Computed values

When In₇As₅S₃ (Cm, no. 8) is calculated with r²SCAN+rVV10, the calculated minimum direct band gap is 0.21 eV.
We ran r2SCAN on ordered Mg₀.₂₅Zn₀.₇₅O (Pmn2₁, no. 31) and found that its cell volume per atom is 11.8 A^3/atom.